Simulation summary

## Hf2GeSiO8 [I-4], Ta substituting for Hf (site 1 of 2), 1 in 4
DFT (PBE) results
unit cell dimension a: 4.842 angstrom
cell parameter along the c axis: 10.50 angstrom
average distance from the impurity site to the 8 nearest atoms: 2.187 angstrom
change in average atomic volume: -0.812 %

## NaTiNBr [#160]
DFT (PBEsol) results
unit cell dimension a: 3.305 angstrom
cell parameter along the c axis: 20.04 angstrom

## SiGe [P-6m2], under +0.8% of biaxial strain in the (0001) plane
r2SCAN meta-GGA results
unit cell dimension a: 3.938 angstrom
cell parameter along the c axis: 6.442 angstrom

## ZnAlInSe4 [I-4], As substituting for Se, 1 in 20
r2SCAN meta-GGA results
unit cell dimension a: 5.583 angstrom
cell parameter along the c axis: 11.53 angstrom
average distance from the impurity site to the 3 nearest atoms: 2.488 angstrom
change in average atomic volume: -0.117 %

## AgCuCl₂ [#156]
DFT (PBE) results
unit cell dimension a: 3.938 angstrom
cell parameter along the c axis: 6.911 angstrom
mass per unit volume: 4.334 g/cm^3
average nearest-neighbor distance ⟨dNN⟩: 2.392 angstrom
minimum nearest-neighbour distance: 2.312 angstrom

## LaY₂LuO₆ [#156], Hf_Y (4-fold site), 1 out of 6
DFT (PBE) results
unit cell dimension a: 3.689 angstrom
cell parameter along the c axis: 11.91 angstrom
average distance from the impurity site to the 4 nearest atoms: 2.141 angstrom
change in average atomic volume: -1.090 %

## Ta₂VC₃ [#71]
DFT (PBEsol) results
unit cell dimension a: 3.079 angstrom
b-axis lattice constant: 4.362 angstrom
cell parameter along the c axis: 9.212 angstrom
mass per unit volume: 12.05 g/cm^3
average nearest-neighbor distance ⟨dNN⟩: 2.154 angstrom
minimum nearest-neighbour distance: 2.142 angstrom

## Ga₂Al₂As₃Sb [#25], Se_Sb, 1 out of 4
DFT (PBEsol) results
unit cell dimension a: 4.093 angstrom
b-axis lattice constant: 8.149 angstrom
cell parameter along the c axis: 5.792 angstrom
average distance from the impurity site to the 4 nearest atoms: 2.569 angstrom
change in average atomic volume: -0.430 %

## Sr₂In₂GaPb [#156]
DFT (PBE) results
unit cell dimension a: 4.831 angstrom
cell parameter along the c axis: 9.380 angstrom

## TiSiC₂ [#156], Nb_Ti (site 2 of 3), 1 out of 12
DFT (PBEsol) results
unit cell dimension a: 3.174 angstrom
cell parameter along the c axis: 15.99 angstrom
average distance from the impurity site to the 4 nearest atoms: 2.028 angstrom
change in average atomic volume: 0.377 %

## Pb₂ZrSnO₆ [#25]
DFT (PBEsol) results
unit cell dimension a: 4.109 angstrom
b-axis lattice constant: 8.174 angstrom
cell parameter along the c axis: 4.193 angstrom
mass per unit volume: 8.494 g/cm^3
average nearest-neighbor distance ⟨dNN⟩: 2.129 angstrom
average distance from Zr to its 6 nearest neighbors: 2.086 angstrom

## TaNbC [#156]
DFT (PBEsol) results
unit cell dimension a: 3.102 angstrom
cell parameter along the c axis: 4.934 angstrom

## ordered ZnS₀.₅Se₀.₅ [#115], Br_S, 1 out of 8
DFT (PBE) results
unit cell dimension a: 4.003 angstrom
cell parameter along the c axis: 5.640 angstrom
average distance from the impurity site to the 4 nearest atoms: 2.728 angstrom
change in average atomic volume: 3.574 %

## GaBN₂ [#160]
DFT (PBEsol) results
unit cell dimension a: 2.880 angstrom
cell parameter along the c axis: 14.30 angstrom
mass per unit volume: 5.261 g/cm^3
average nearest-neighbor distance ⟨dNN⟩: 1.649 angstrom
minimum nearest-neighbour distance: 1.499 angstrom

## ordered Si₀.₅Sn₀.₅ [#40], Ge_Si (3-fold site), 1 out of 16
DFT (PBEsol) results
unit cell dimension a: 5.266 angstrom
b-axis lattice constant: 6.293 angstrom
cell parameter along the c axis: 10.28 angstrom
mean nearest-neighbor distance dNN of the dopant site: 2.494 angstrom
change in average atomic volume: 0.301 %

## Ni₆InAs [#123], Al_In, 1 out of 4
DFT (PBEsol) results
unit cell dimension a: 3.589 angstrom
cell parameter along the c axis: 7.174 angstrom
average distance from the impurity site to the 12 nearest atoms: 2.524 angstrom
change in average atomic volume: -1.609 %